Simulation summary

Q: What does DFT-PBEsol give for Hf4Pt3Au [Pm]?
A: The density of states within about 0.4 eV of the Fermi level is 0.658 states/eV per atom.

Q: What does DFT-r2SCAN give for the (100) facet of tetragonal ZrCuSiP [P4/nmm] (5.3 Å film)?
A: The surface energy is 2.03 J/m².

Task: estimate the DFT-r2SCAN result for monoclinic Sb2Te2O7 [C2/m] (remark: doubtful: two programs disagree under PBEsol).
Answer: hole mass (harmonic mean over directions) 1.068 m_e

Q: What does DFT-HSE06 give for the (111) facet of cubic Co8N [Fm-3m] (16.4 Å film) (remark: doubtful: the cells may be in different spin or electronic states, so their differences needn't come from the stated change)?
A: The magnetic moment is 1.63 μB per atom.

Q: What does DFT-PBEsol give for Au incorporated on the Ag sublattice (next to 10 Ag) in tetragonal ScAg5 [P4/mmm] (1 in 20)?
A: The density of states within about 0.4 eV of the Fermi level is 0.444 states/eV per atom.

Q: What does PBEsol+D3 give for the (11-20) facet of rhombohedral CsClF6 [R-3m] (11.4 Å film) (remark: doubtful: it includes the strain energy of another functional's geometry)?
A: The surface energy is 0.29 J/m².

Task: estimate the DFT-PBEsol result for a neutral missing Zr atom in hexagonal HfZrCGe [P-6m2] (32-atom cell).
Answer: density of states within about 0.4 eV of the Fermi level 0.303 states/eV per atom

Task: estimate the DFT-PBEsol result for P incorporated on the O sublattice (site 2 of 2) in behoite (BeH2O2) (1 in 16) (remark: doubtful).
Answer: calculated widest gap near the Fermi level 2.187 eV

Q: What does vdW-DF-cx give for tetragonal CrIr2Rh [I-4m2]?
A: The density of states within about 0.4 eV of the Fermi level is 0.995 states/eV per atom, the spin polarisation near the Fermi level is 19.35 % and the largest spin moment on one atom is 1.469 μB.

Task: estimate the DFT-HSE06 result for vanadium incorporated on the Cr sublattice in hexagonal CrN2 [P6_3/mmc] (1 in 18).
Answer: substitution energy -1.61 eV

Q: What does TM give for a (001) thin film of Al5Se8 (about 10 Å thick)?
A: The work function is 5.74 eV.

Task: estimate the DFT-r2SCAN result for a neutral interstitial H atom in orthorhombic Ca2NbN3 [Cmc2_1] (36-atom cell).
Answer: largest shift of a host atom 0.268 Å

Task: estimate the DFT-PBEsol result for monoclinic RbKSb2S4 [C2].
Answer: formation energy -0.75 eV per atom

Task: estimate the PET-OMat-S (machine-learned potential) result for Sn substituting for In in InGa2AlP4 [P3m1] (1 in 4).
Answer: substitution energy 0.52 eV

Task: estimate the DFT-r2SCAN result for Sc3Ir2Ni [P4/mmm].
Answer: formation energy -0.93 eV per atom

Task: estimate the rev-vdW-DF2 result for Pb incorporated on the Li sublattice in orthorhombic LiNb3O8 [Cmcm] (1 in 4) (remark: doubtful: it includes the strain energy of another functional's geometry).
Answer: substitution energy 1.99 eV

Task: estimate the TASK result for Hg substituting for Al (11-fold site) in Cu2Al3 [P-3m1] (1 in 18).
Answer: density of states within about 0.4 eV of the Fermi level 0.211 states/eV per atom

Q: What does DFT-HSE06 give for a neutral missing Zr atom in tetragonal ZrPd2 [I4/mmm] (27-atom cell)?
A: The density of states within about 0.4 eV of the Fermi level is 0.470 states/eV per atom.

Task: estimate the DFT (LDA) result for the (100) surface of SnSe3 [P21/m] (5.6 Å film) (remark: doubtful: it includes the strain energy of another functional's geometry).
Answer: surface energy 0.21 J/m²

Task: estimate the DFT-PBEsol result for the (010) facet of orthorhombic InAuZrTe3 [Cmcm] (14.9 Å film).
Answer: density of states within about 0.2 eV of the Fermi level 0.161 states/eV per atom

Q: What does r2SCAN+D3(BJ) give for an atomically thin sheet of monoclinic ZrSn2S5Se [Cm] (2 layers)?
A: The electron effective mass is 0.97 electron masses.

Task: estimate the N12 result for a (11-20) thin film of Hf4InC2Sb (about 8 Å thick (on the ordered crystal's own axes), with P for the outermost Sb).
Answer: work function 3.34 eV

Task: estimate the DFT-PBEsol result for tetragonal NbIr2Co [P4/mmm].
Answer: density of states within about 0.4 eV of the Fermi level 0.620 states/eV per atom

Q: What does PET-OMat-S (machine-learned potential) give for tetragonal Au5Sn4 [I4/m]?
A: The bulk modulus is 58 GPa.

Q: What does PBEsol+DMFT give for MoSi2-type Ti2Pd?
A: The largest lasting moment of a d shell in the paramagnet is 0.111 μB and the largest instantaneous moment of a d shell is 1.664 μB.

Q: What does SevenNet-l3i5 (machine-learned potential) give for Ti incorporated on the Sc sublattice in rhombohedral Sc3C2 [R-3c] (1 in 18)?
A: The substitution energy is -0.45 eV.

Task: estimate the DFT-r2SCAN result for the (100) facet of tetragonal YFe2Ge2 [I4/mmm] (7.9 Å film).
Answer: density of states within about 0.2 eV of the Fermi level 0.635 states/eV per atom, spin polarisation near the Fermi level -12.16 % and largest spin moment on one atom 2.473 μB

Task: estimate the HSE06+D3(BJ) result for I incorporated on the Se sublattice in monoclinic ordered GeS1.5Se0.5 [Cm] (25% I).
Answer: calculated widest gap near the Fermi level 1.747 eV and calculated gap between filled and empty levels 0.000 eV

Q: What does DFT-PBEsol give for Co substituting for Ir in Ca5Ir3O12 [P-62m] (1 in 6) (remark: doubtful: the cells may be in different spin or electronic states, so their differences needn't come from the stated change)?
A: The density of states within about 0.4 eV of the Fermi level is 0.434 states/eV per atom.

Task: estimate the DFT (LDA) result for Sb incorporated on the Te sublattice (site 6 of 8) in monoclinic ordered Cd0.375Zn0.625Te [Cm] (1 in 24) (remark: doubtful: it includes the strain energy of another functional's geometry).
Answer: substitution energy 1.39 eV

Q: What does DFT (LDA) give for the (110) facet of tetragonal Ta5W4Cu [P4/mmm] (6.8 Å film)?
A: The density of states within about 0.2 eV of the Fermi level is 0.994 states/eV per atom.

Q: What does DFT-PBEsol give for a neutral H interstitial in Sr [Im-3m] (32-atom cell, from the pure elements)?
A: The formation energy is -0.67 eV.